wurtzite InP (space group P63mc), (10-10) surface, 14.2 Å film
functional: DFT (r2SCAN)
valence band maximum below the vacuum level: 5.4 eV
observed: InP (F-43m): ionisation energy = 5.7 eV (sum of gap and electron affinity)

SnAl3 (space group I4/mmm), (100) surface, thickness t = 8.5 Å
functional: DFT (PBEsol)
WF: 4.3 eV

L12 Fe3Al, (111) surface, thickness t = 8.3 Å
functional: DFT (LDA)
calculated band gap: 0.0 eV
observed: bulk Fe3Al (Fm-3m): band gap = 0 eV (metallic, no gap)

WZrC2 (space group P-6m2), (11-20) surface, thickness t = 4.6 Å
functional: DFT (PBEsol)
avg. NN distance rNN: 2.050 Å
geometric slab thickness excluding atomic radii: 3.179 Å
minimum nearest-neighbour distance: 1.978 Å

Sn2CdAu (space group P-3m1)
functional: DFT (PBE)
DOS near EF (about ±0.2 eV): 0.338 states/eV per atom
average band velocity magnitude at EF: 8.880 10⁵ m/s

SnSi7 (space group Cmm2), (010) surface, slab thickness 9.5 Å, H-passivated
functional: DFT (PBEsol)
calculated band gap: 0.5 eV

Li6SbAsO8 (space group P2), neutral O vacancy defect (Vac_{O}) (next to 1 As), 32 atoms per supercell, pure elements as reference
functional: SevenNet-l3i5 (machine-learned potential)
ΔEf: 3.2 eV

ReZrSi (space group P31m), Sc-on-Zr substitution (Sc_{Zr}), 1 in every 9 substituted
functional: DFT (r2SCAN)
DOS near EF (about ±0.4 eV): 0.314 states/eV per atom